{"compound": "rock-salt PbS", "system": "neutral Li interstitial (Li_i), 32-atom cell, Pb-rich", "method": "r2SCAN", "formation energy [eV]": -0.28}